tetragonal Cu2MnGeS4 [I-42m], +1% equibiaxial strain in (001) / DFT-PBEsol / magnetization M: 0.62 μB/atom
scheelite-type lutetium orthovanadate [I4_1/a], -3.6% equibiaxial strain in (110), other strain components zero / DFT-r2SCAN / average distance from each atom to its closest neighbor: 1.800 angstrom / shortest center-to-vertex distance in the V coordination polyhedron: 1.706 angstrom / longest V–X distance (X = first-shell neighbor): 1.726 angstrom
rhombohedral Rh4Fe [R-3m], under 12 GPa / PBEsol+SOC / density of electronic states g(E) within roughly 0.2 eV on either side of the Fermi level: 1.242 states/eV per atom / maximum atom-resolved spin moment: 2.382 μ_B / maximum magnitude of the site-projected orbital moment: 0.069 μ_B
tetragonal Mn4Al4Si3Ge [I4mm], spin polarisation off / DFT-r2SCAN / density of electronic states g(E) within roughly 0.4 eV on either side of the Fermi level: 0.833 states/eV per atom / ΔE vs. FM start: 564.8 meV per Mn atom
gamma-MoC [P-6m2], +2% uniaxial strain along [1-100], other dimensions held / DFT-HSE06 / density of electronic states g(E) within roughly 0.2 eV on either side of the Fermi level: 0.161 states/eV per atom / average band velocity magnitude at EF: 6.162 10⁵ m/s
YFe2C2 [I4/mmm], on the lattice of LaFe2C2 / DFT-PBEsol / B0: 110 GPa
trigonal WTa3Co7Cu [P3m1] / PET-OMat-S (machine-learned potential) / minimum optical phonon frequency ω_min at the Γ point (imaginary modes negative): -35.10 cm⁻¹
MoW5Ir4Ni2 [Cm], -2.4% biaxial strain in the (001) plane / DFT-r2SCAN / atomic volume: 14.1 Å3/atom